- InGaZnO4 (IGZO) (#10), Zn-on-Ga antisite defect (Zn_Ga), Ga and Zn ordered in rows, charge 0, spin 1/2, about Cs symmetry, nucleus: O with 1 Zn at 2.00 Å and 3 In at 2.16 to 2.17 Å, 2.89 Å from the atom with the most spin, mean of 2 alike: DD-PBE0 on HSE06 geometries ¹⁷O Fermi contact term -2.96 MHz, anisotropic ¹⁷O hyperfine coupling constant b (A∥ = a + 2b) -4.86 MHz, N↑ − N↓ in the atom's Voronoi cell 0.025 electrons
- α-alumina, In-for-Al substitution (In_Al), charge +1, spin 1/2, about C1 symmetry, nucleus: O with 3 Al at 1.88 to 1.97 Å and 1 In at 2.16 Å, 2.71 Å from the atom with the most spin: HSE06 hybrid DFT ¹⁷O Fermi contact term -1.34 MHz, anisotropic ¹⁷O hyperfine coupling constant b (A∥ = a + 2b) -4.08 MHz, ¹⁷O nuclear quadrupole coupling e²Qq/h 2.77 MHz, η 0.31, N↑ − N↓ in the atom's Voronoi cell 0.021 electrons, p-projected spin magnetization within the atom's PAW sphere 0.020 electrons
- ordered Hf0.5Zr0.5O2 (#7), N at an interstitial site (N_i), polar orthorhombic phase, Hf and Zr in alternate (001) planes, charge -2, spin 1/2, about C1 symmetry, nucleus: O with 1 N at 2.05 Å, 3 Zr at 2.12 to 2.75 Å and 1 Hf at 2.14 Å, part of the defect, 2.05 Å from the atom with the most spin: r2SCAN on HSE06 geometries (remark: this charge is never the stable one; in a test radical the isotropic part was over 25% off the all-electron value) ¹⁷O Fermi contact term -94.3 MHz, anisotropic ¹⁷O hyperfine coupling constant b (A∥ = a + 2b) -33.7 MHz
- baddeleyite-type hafnium oxide, Ru-for-Hf substitution (Ru_Hf), charge -1, spin 1/2, about C1 symmetry, nucleus: O with 3 Hf at 2.08 to 2.13 Å, 2.66 Å from the atom with the most spin: PBEsol on HSE06 geometries ¹⁷O Fermi contact term -25.9 MHz, anisotropic ¹⁷O hyperfine coupling constant b (A∥ = a + 2b) -8.38 MHz, ¹⁷O nuclear quadrupole coupling e²Qq/h 1.02 MHz, N↑ − N↓ in the atom's Voronoi cell 0.058 electrons
- alpha-quartz silica, As-for-Si substitution (As_Si), charge 0, spin 1/2, about C2 symmetry, nucleus: O with 1 Si at 1.63 Å and 1 As at 1.74 Å, 1.74 Å from the atom with the most spin, mean of 2 alike: DD-PBE0 on HSE06 geometries (remark: this charge is never the stable one) ¹⁷O Fermi contact term -22.0 MHz, anisotropic ¹⁷O hyperfine coupling constant b (A∥ = a + 2b) -7.29 MHz, ¹⁷O nuclear quadrupole coupling e²Qq/h -8.07 MHz, N↑ − N↓ in the atom's Voronoi cell 0.037 electrons
- diamond cubic silicon (#227), O at an interstitial site next to H at an interstitial site (O_i–H_i), charge 0, spin 1/2, about Cs symmetry, nucleus: O with 2 Si at 1.62 to 1.65 Å, part of the defect, 2.99 Å from the atom with the most spin: PBEsol on HSE06 geometries (remark: this charge is never the stable one; probably depends on the cell's size) ¹⁷O Fermi contact term -6.73 MHz, anisotropic ¹⁷O hyperfine coupling constant b (A∥ = a + 2b) -0.09 MHz, ¹⁷O nuclear quadrupole coupling e²Qq/h -4.32 MHz, N↑ − N↓ in the atom's Voronoi cell 0.011 electrons
- 4H-silicon carbide, F at an interstitial site next to an O-for-C substitution (F_i–O_C), 4H polytype, charge 0, spin 1/2, on the quasi-cubic site of C, about Cs symmetry, nucleus: O with 2 Si at 1.63 Å, part of the defect, 2.94 Å from the atom with the most spin: PBEsol on HSE06 geometries ¹⁷O Fermi contact term -35.9 MHz, anisotropic ¹⁷O hyperfine coupling constant b (A∥ = a + 2b) -0.37 MHz, ¹⁷O nuclear quadrupole coupling e²Qq/h -5.50 MHz, N↑ − N↓ in the atom's Voronoi cell 0.012 electrons
- monoclinic zirconia, Ge-for-Zr substitution (Ge_Zr), charge -1, spin 1/2, about C1 symmetry, nucleus: O with 1 Ge at 1.87 Å and 2 Zr at 2.11 to 2.12 Å, 1.87 Å from the atom with the most spin: DD-PBE0 on HSE06 geometries (remark: this charge is never the stable one) ¹⁷O Fermi contact term -21.2 MHz, anisotropic ¹⁷O hyperfine coupling constant b (A∥ = a + 2b) -10.1 MHz, ¹⁷O nuclear quadrupole coupling e²Qq/h -3.16 MHz, N↑ − N↓ in the atom's Voronoi cell 0.059 electrons
- hexagonal La2O3 (P-3m1), vacancy of O, charge -1, spin 1/2, on the O site with 6 La at a mean 2.73 Å, about C3v symmetry, nucleus: O with 4 La at 2.35 to 2.45 Å, 4.63 Å from the atom with the most spin, mean of 3 alike: r2SCAN on HSE06 geometries (remark: this charge is never the stable one; the defect's images may have set the spin's place; in a test radical the isotropic part was over 25% off the all-electron value) ¹⁷O Fermi contact term -1.71 MHz, anisotropic ¹⁷O hyperfine coupling constant b (A∥ = a + 2b) -0.20 MHz
- β-Ga2O3 (C2/m), vacancy of Ga next to interstitial H, charge -1, spin 1/2, on the Ga site with 4 O at a mean 1.84 Å, about Cs symmetry, nucleus: O with 2 Ga at 1.98 Å, with the most spin: DD-PBE0 on HSE06 geometries ¹⁷O Fermi contact term -48.5 MHz, anisotropic ¹⁷O hyperfine coupling constant b (A∥ = a + 2b) -136 MHz, ¹⁷O nuclear quadrupole coupling e²Qq/h -14.8 MHz, N↑ − N↓ in the atom's Voronoi cell 0.936 electrons
- wurtzite zinc oxide, P-for-O substitution (P_O), charge 0, spin 1/2, about C1 symmetry, nucleus: O with 4 Zn at 1.96 to 1.98 Å, 3.3 Å from the atom with the most spin: r2SCAN on HSE06 geometries (remark: in a test radical the isotropic part was over 25% off the all-electron value) ¹⁷O Fermi contact term -11.3 MHz, anisotropic ¹⁷O hyperfine coupling constant b (A∥ = a + 2b) -5.30 MHz
- sinoite (disilicon dinitride oxide), Si-site vacancy next to an O-on-N antisite defect (V_Si–O_N), charge -2, spin 1/2, about C1 symmetry, nucleus: O with 2 Si at 1.63 to 1.67 Å, 2.63 Å from the atom with the most spin: r2SCAN on HSE06 geometries (remark: in a test radical the isotropic part was over 25% off the all-electron value) ¹⁷O Fermi contact term -2.34 MHz, anisotropic ¹⁷O hyperfine coupling constant b (A∥ = a + 2b) -2.19 MHz
- β-Si3N4 (P63/m), interstitial O next to interstitial O, charge -1, spin 1/2, about C1 symmetry, nucleus: O with 2 Si at 1.59 to 1.79 Å, part of the defect, 2.64 Å from the atom with the most spin: DD-PBE0 on HSE06 geometries ¹⁷O Fermi contact term 0.75 MHz, anisotropic ¹⁷O hyperfine coupling constant b (A∥ = a + 2b) 0.21 MHz, ¹⁷O nuclear quadrupole coupling e²Qq/h 4.42 MHz, N↑ − N↓ in the atom's Voronoi cell -0.004 electrons
- bixbyite indium oxide (#206), Co-for-In substitution (Co_In), charge +1, spin 1/2, on the In site with 6 O at a mean 2.18 Å, about S6 symmetry, nucleus: O with 1 Co at 1.94 Å and 3 In at 2.22 to 2.27 Å, 1.94 Å from the atom with the most spin, mean of 6 alike: DD-PBE0 on HSE06 geometries ¹⁷O Fermi contact term -1.91 MHz, anisotropic ¹⁷O hyperfine coupling constant b (A∥ = a + 2b) 10.2 MHz, ¹⁷O nuclear quadrupole coupling e²Qq/h -5.77 MHz, N↑ − N↓ in the atom's Voronoi cell -0.049 electrons
- rutile titanium dioxide, Cu-for-Ti substitution (Cu_Ti), charge -1, spin 1, about D2h symmetry, nucleus: O with 2 Ti at 1.90 to 1.92 Å and 1 Cu at 1.99 Å, 1.99 Å from the atom with the most spin, mean of 4 alike: DD-PBE0 on HSE06 geometries ¹⁷O Fermi contact term -23.0 MHz, anisotropic ¹⁷O hyperfine coupling constant b (A∥ = a + 2b) -12.9 MHz, ¹⁷O nuclear quadrupole coupling e²Qq/h -3.96 MHz, N↑ − N↓ in the atom's Voronoi cell 0.154 electrons